Calculated properties

Crystal & Case & Theory & Remark & Result \\
\hline
(2×2)-O/Ru(0001) with 1/4 ML of O at hcp sites & reaction Ru(EtCp)2 → C14H17Ru* + H* (by C-H scission, with the H going to the surface's O; Ru(EtCp)2 = bis(ethylcyclopentadienyl)ruthenium) at a full inhibitor layer of butanethiol (bound by BuSH → C4H9S* + ½ H2; 5.7 per nm²), at a gas pressure of 10 Pa, in a 1.76 nm² simulation cell & transition-state theory on optB88-vdW//r2SCAN+rVV10 & not checked against measurements; from a constrained structure, not a true saddle; the inhibitors move aside, over an unknown barrier; with estimated vibrations & activation energy for reaction out of the adsorbed state from the Arrhenius equation at 250 °C 4.95 eV; lg(k/s⁻¹) for the reaction starting from the adsorbed state, 250 °C -34.2; base-10 logarithm of the reactive sticking coefficient, 250 °C -47.2 \\
W(110) with a (2×1) array of threefold-coordinated O adatoms at a coverage of 0.5 ML & reaction [C6H6N]* + HfCl4 → Cl* + [C6H6N]HfCl3 at a full inhibitor layer of aniline (bound by aniline → C6H6N* + ½ H2; 3.5 per nm²), at a gas pressure of 10 Pa, in a 1.70 nm² simulation cell & transition-state theory on optB88-vdW//r2SCAN+rVV10 & not checked against measurements; from a constrained structure, not a true saddle; the top may be a constrained point on the way into the layer; with estimated vibrations & activation energy for reaction out of the adsorbed state from the Arrhenius equation at 250 °C 1.58 eV; lg(k/s⁻¹) for the reaction starting from the adsorbed state, 250 °C -2.5; base-10 logarithm of the reactive sticking coefficient, 250 °C -15.3 \\
α-cristobalite SiO$_{2}$(101) slab terminated with NH$_{2}$ at 4.9 groups/nm² & reaction N-H* + HfCp(NMe2)3 → N-Hf(C5H5)(NMe2)2* + HNMe2 (HfCp(NMe2)3 = (cyclopentadienyl)tris(dimethylamido)hafnium), at a gas pressure of 10 Pa, in a 1.63 nm² simulation cell & transition-state theory on ωB97M-V//r2SCAN+rVV10 & r2SCAN+rVV10 missed its lab check on sticking probabilities; the slab has a lower form; the surface is metastable, as it has a lower form & activation energy for reaction out of the adsorbed state from the Arrhenius equation at 250 °C 0.52 eV; lg(k/s⁻¹) for the reaction starting from the adsorbed state, 250 °C 5.8; log10(k$_{rev}$/s⁻¹) at 250 °C 7.9; base-10 logarithm of the reactive sticking coefficient, 250 °C -4.7 \\
amorphous HfO$_{2}$ with 6.7 OH/nm² & reaction Hf(NEtMe)4 → HfC12H32N4(H)* (in which the surface's O-H bond parts, with what it took from the surface in brackets; Hf(NEtMe)4 = tetrakis(ethylmethylamido)hafnium) at a full inhibitor layer of ethanol (bound by EtOH + OH* → C2H5O* + H2O; 5.9 per nm²), less one molecule per cell,, at a gas pressure of 10 Pa, in a 1.19 nm² simulation cell & transition-state theory on rev-vdW-DF2//r2SCAN+rVV10 & not checked against measurements; an unconfirmed saddle; crowded by its periodic images; one patch of a glass that a learned potential made; with estimated vibrations & activation energy for reaction out of the adsorbed state from the Arrhenius equation at 250 °C 0.70 eV; lg(k/s⁻¹) for the reaction starting from the adsorbed state, 250 °C 5.2; log10 of the forward turnover frequency in s⁻¹ at 250 °C, neglecting the reverse reaction -4.1 \\
clean Cu(111) & reaction HfCp(NMe2)3 → C11H22HfN3* + H* (by C-H scission; HfCp(NMe2)3 = (cyclopentadienyl)tris(dimethylamido)hafnium) at a full inhibitor layer of butanoic acid (bound by nPrCOOH → C4H7O2* + ½ H2; 6.1 per nm²), at a gas pressure of 10 Pa, in a 1.48 nm² simulation cell & transition-state theory on rev-vdW-DF2//r2SCAN+rVV10 & not checked against measurements; a surface atom is drawn up, over an unknown barrier; from a constrained structure, not a true saddle; the inhibitors move aside, over an unknown barrier; with estimated vibrations & activation energy for reaction out of the adsorbed state from the Arrhenius equation at 250 °C 3.40 eV; lg(k/s⁻¹) for the reaction starting from the adsorbed state, 250 °C -20.0; base-10 logarithm of the reactive sticking coefficient, 250 °C -35.6 \\
clean Mo(110) & reaction Mo(cht)(CO)3 → Mo(cht)(CO)2* + CO* (Mo(cht)(CO)3 = tricarbonyl(cycloheptatriene)molybdenum) at a full inhibitor layer of acetic acid (bound by AcOH → C2H3O* + O* + ½ H2; 3.9 per nm²), at a gas pressure of 10 Pa, in a 1.54 nm² simulation cell & transition-state theory on optB88-vdW//r2SCAN+rVV10 & not checked against measurements; a spectator ligand has slipped on or left its metal; from a constrained structure, not a true saddle; the top may be a constrained point on the way into the layer; with estimated vibrations & activation energy for reaction out of the adsorbed state from the Arrhenius equation at 250 °C 1.16 eV; lg(k/s⁻¹) for the reaction starting from the adsorbed state, 250 °C -1.5; log10 of the forward turnover frequency in s⁻¹ at 250 °C, neglecting the reverse reaction -7.3 \\
pristine TiN(100) & reaction [C3H3N2]* + Ru(EtCp)2 → EtCp* + [C3H3N2]Ru(EtCp)* (Ru(EtCp)2 = bis(ethylcyclopentadienyl)ruthenium) at a full inhibitor layer of imidazole (bound by imidazole → C3H3N2* + ½ H2; 3.9 per nm²), less one molecule per cell,, at a gas pressure of 10 Pa, in a 1.78 nm² simulation cell & transition-state theory on rev-vdW-DF2//r2SCAN+rVV10 & not checked against measurements; a lower path may exist; from a constrained structure, not a true saddle; the constraint may raise the top; with estimated vibrations & activation energy for reaction out of the adsorbed state from the Arrhenius equation at 250 °C 1.70 eV; lg(k/s⁻¹) for the reaction starting from the adsorbed state, 250 °C -3.2; log10(k$_{rev}$/s⁻¹) at 250 °C 9.1; log10 of the forward turnover frequency in s⁻¹ at 250 °C, neglecting the reverse reaction -4.8 \\
Cu2O(100) with 5.6 bridging OH per nm² (a model of copper's native oxide), carrying the product of O-H* + MoOF4 → O-MoOF3* + HF & reaction MoOF3* + H2 → MoHOF2* + HF, 1.43 nm² cell, gas at 10 Pa & transition-state theory on r2SCAN+rVV10 & not checked against measurements; the precursor's own reaction is doubtful & activation energy for reaction out of the adsorbed state from the Arrhenius equation at 250 °C 1.06 eV; log₁₀ of the Arrhenius prefactor for the surface reaction starting from the adsorbed state, in s⁻¹, at 250 °C 10.1; lg(k/s⁻¹) for the reaction starting from the adsorbed state, 250 °C -0.1; log10(k$_{rev}$/s⁻¹) at 250 °C 12.0; Arrhenius activation energy for product desorption into the gas phase at 250 °C 0.44 eV; log₁₀ of the Arrhenius prefactor for desorption of the gaseous reaction product, in s⁻¹, at 250 °C 15.3 \\